crystal & space group & system & method & remark & result \\
\hline
tetragonal Ag4Pd5Mg & P4/mmm, no. 123 & (110) surface, thickness t = 6.7 Å & HSE06 & doubtful: it includes the strain energy of another functional's geometry & surface formation energy 1.10 J/m2 \\
monoclinic LaSbO4 & C2/c, no. 15 & (001) surface, thickness t = 10.2 Å & HSE06 & - & theoretical E_gap 3.78 eV \\
hexagonal InAuHf & P-6m2, no. 187 & - & r2SCAN & - & a-axis length 4.684 Å; cell parameter along the c axis 3.148 Å \\
AgCuF3 & Pnma & (001) surface, 5.5 Å film & r2SCAN & doubtful & largest single-site spin moment (m_max) 0.771 μB \\
orthorhombic AuCsS & Cmcm, no. 63 & (100) surface, thickness t = 10.4 Å & TM & - & ionization potential 4.05 eV \\
tetragonal Rh2Ta & I41/amd, no. 141 & - & HSE06 & - & theoretical E_gap 0.00 eV \\
ThSi2-type YSi2 & I41/amd & Rh substituting for Si, 1 in 20 & SCAN+rVV10 & - & density of electronic states g(E) within roughly 0.4 eV on either side of the Fermi level 0.393 states/eV per atom \\
orthorhombic Pd4Pt3Hf & Immm, no. 71 & (010) surface, thickness t = 9.9 Å & SevenNet-l3i5 (machine-learned potential) & - & surface formation energy 1.55 J/m2 \\
CaCu8As4 & I4/m & (101) surface, 10.7 Å film & r2SCAN & - & work function Φ 4.91 eV \\
tetragonal Ac3O4I & P4/mmm, no. 123 & selenium at the iodine position, 1 out of 4 & PET-OMat-S (machine-learned potential) & - & energy of substitution 1.10 eV \\
trigonal Cu2Ni7 & P-31m, no. 162 & (11-20) surface, thickness t = 4.3 Å & PBEsol & - & avg. NN distance rNN 2.357 Å; separation of the film's two opposite outermost atomic planes 3.180 Å; min. internuclear distance 2.336 Å \\
rutile-type IrO2 & - & palladium at the iridium position, 1 out of 8 & PBEsol & - & density of electronic states g(E) within roughly 0.4 eV on either side of the Fermi level 0.521 states/eV per atom \\